DFT results

r2SCAN on r2SCAN+rVV10 geometries predicts that a surface Hf atom (bonded to 5 O and N, and to Cl of the adsorbate; 1.2 Å below the adsorbate-free surface's top heavy atom) beside intact adsorbed BCl3 on aminated m-HfO2(001) (3.8 μ-NH2 nm⁻², 3.8 μ-OH nm⁻²) (coverage 0.95 per nm²) (remark: the surface is metastable, as it has a lower form) has a ground-state Bader charge of Hf of 2.61 e and a Bader atomic charge q(Hf) in the core-hole final state, hole charge counted of 2.72 e.